Calculated properties

| compound | symmetry | system | theory | remark | specific surface energy [J/m²] |
|---|---|---|---|---|---|
| trigonal MgCdSSe (11$\bar{2}$0) surface | P3m1 | 8.3 Å film | revPBE | doubtful: it includes the strain energy of another functional's geometry | 0.28 |
| orthorhombic iron monoboride (FeB) | Pnma | (001) facet, 5.9 Å film | PBEsol | - | 3.24 |